DFT results

[HSE] ordered MgSe0.5Te0.5 (space group P3m1): computed electronic band gap = 2.65 eV
[TASK] C3Si2 (space group Imm2): density of electronic states g(E) within roughly 0.2 eV on either side of the Fermi level = 0.126 states/eV per atom
[HSE12] V2S5 (space group P2_1/m): computed electronic band gap = 0.59 eV
[HSE] TaVIr2O8 (space group Immm), -0.5% equibiaxial strain in (001): computed electronic band gap = 0.00 eV
[MACE-MPA-0+D3(BJ) (machine-learned potential)] Bi4O7 (space group P-1): ΔE_f = -1.38 eV atom⁻¹
[GGA-PBEsol] PdRh2Pt (space group I-4m2) (remark: without LO-TO splitting): maximum zone-center phonon frequency (no LO-TO splitting) = 232 1/cm
[MACE-MPA-0 (machine-learned potential)] δ-AuSn (space group P6_3/mmc): ΔE_f = -0.18 eV atom⁻¹; vs expt.: formation enthalpy -31 kJ/mol (nickel arsenide structure)
[GGA-PBEsol] SnHfSiGeO7 (space group P1), [001] axis strained uniaxially by -3.6%: computed min. direct gap = 3.007 eV
[PET-MAD-S 1.6 (machine-learned potential)] PdAg5 (space group Cmmm), +2.4% equibiaxial strain in (100) (remark: without LO-TO splitting): maximum zone-center phonon frequency (no LO-TO splitting) = 161 1/cm
[GGA-PBEsol] ScTaO4 (space group Cmc21): V/N = 12.6 Å³/atom
[GGA-PBEsol] CoRuPd4Al6 (space group I4/mmm): computed electronic band gap = 0.00 eV
[HSE] L21 TiPd2In: wavenumber of the lowest-lying optical phonon at the Brillouin zone centre (negative if imaginary) = 76.73 1/cm
[r²SCAN] LiYSeTe (space group P3m1): ΔE_f = -1.75 eV atom⁻¹
[MS2] CsRhS2 (space group R-3m): computed min. direct gap = 1.771 eV
[HSE] Sr2CdBiSb (space group Cmc21): V/N = 34.7 Å³/atom
[GGA-PBEsol] Al6N5P (space group P31m): conduction-band effective mass = 0.29 m_e
[r²SCANh] In3Al3NP5 (space group P3m1), +0.5% uniaxial strain along [1-100]: computed electronic band gap = 0.32 eV
[r²SCAN] In4NPSb2 (space group I-4): density = 5.831 g/cm³, average nearest-neighbour interatomic distance = 2.409 Å, a = 6.034 Å, unit-cell parameter c = 11.70 Å, mean nearest-neighbour (NN) distance of antimony for a coordination number of 4 = 2.827 Å
[GGA-PBEsol] Pd5Pb (space group C2/m): θ_D^el = 248.3 K
[DFT-LDA] TiPdIn (space group Cmcm), lattice parameters set to HfPdIn values: net spin moment = 0.00 μB per atom
[GGA-PBEsol] CaPd2Al (space group Pmmn): wavenumber of the lowest-lying optical phonon at the Brillouin zone centre (negative if imaginary) = 78.49 1/cm, electron-phonon coupling strength λ = 0.203, electron MFP at 300 K = 16.73 nm
[HSE] NbNiCo4 (space group F-43m), lattice parameters set to NbRhCo4 values: density of electronic states g(E) within roughly 0.2 eV on either side of the Fermi level = 0.699 states/eV per atom, spin polarization near the Fermi level = -54.86 %, maximum local spin moment = 2.140 μ_B
[GGA-PBEsol] ordered ZnS0.25Se0.5Te0.25 (space group Pmm2), strained +3.6% in shear between [100] and [010]: computed min. direct gap = 0.974 eV
[GGA-PBEsol] VNbP2 (space group Pmc2_1) (remark: doubtful): electron-phonon coupling strength λ = 0.297, electron MFP at 300 K = 5.017 nm
[r²SCAN+D3(BJ)-ATM] 2H-ScCuO2: total (electronic + ionic) dielectric constant = 12.3
[GGA-PBEsol] Lu2Ti2O7 (space group C2/m), [001] axis strained uniaxially by +1.5%: V/N = 14.1 Å³/atom
[r²SCAN] Hf2MoIn (space group P4/mmm), pressurized to 2 GPa: V/N = 19.7 Å³/atom
[r²SCAN] Sc2InGaN4 (space group R-3m): computed electronic band gap = 2.13 eV
[GGA-PBEsol] AgInS2 (space group P3m1) (remark: doubtful): mean carrier speed at the Fermi energy = 2.465 10⁵ m/s
[PET-OMat-S+D3(BJ) (machine-learned potential)] In2GaN3 (space group P-3m1), +1% biaxial strain in the (0001) plane: V/N = 11.9 Å³/atom
[PET-OMat-S (machine-learned potential)] HfV2O4 (space group I4_1/amd) (remark: without LO-TO splitting): maximum zone-center phonon frequency (no LO-TO splitting) = 642 1/cm
[GGA-PBEsol] Cd4HgSe5 (space group R3m): elastic stiffness constant C44 = 13.06 GPa, VRH Poisson's ratio = 0.368, longitudinal sound velocity v_l (polycrystalline) = 3.424 km s⁻¹, isotropic aggregate V_S = 1.565 km s⁻¹, θ_D^el = 172.4 K